With r2SCAN, we obtain for an O atom (bonded to 2 In and 1 Zn at 1.96 to 2.04 Å) in low-density a-InGaZnO4 model with ρ = 5.53 g·cm⁻³ (quenched sample no. 1, free of defects) (remark: such values missed their lab check; a learned potential made the glass) a NQCC C_Q for ¹⁷O of 4.60 MHz and a η_Q of 0.60.